Calculated properties

DFT (r2SCAN) gives Y₂Ni₃Zn in P6₃/mmc a plasma energy of 3.54 eV, an rms Fermi velocity ⟨v_F²⟩^(1/2) of 3.77 ×10⁵ m/s, a ρ_0 × λ of 15.7 ×10⁻¹⁶ Ω m², a smallest principal plasma frequency of 2.89 eV, a maximum plasma frequency of 4.56 eV and a ρλ along the most favorable axis of 10.2 ×10⁻¹⁶ Ω m².
DFT (r2SCAN) predicts that CuAu₅ in P6̄2m has a smallest gold–gold separation d_min of 2.79 Å and a d_NN(Cu–Au) of 2.86 Å.
DFT (r2SCAN) gives Ba₅Ag₄Zn in P4/mmm a Ba 5d PDOS at E_F (states/eV/Ba atom) of 1.21, an Ag 4d PDOS at E_F (states/eV/Ag atom) of 0.035 and a Zn 3d PDOS at E_F (states/eV/Zn atom) of 0.007.
DFT (r2SCAN) predicts that LaHfIr₂Al in I4̄m2 has a bulk modulus B of 138 GPa.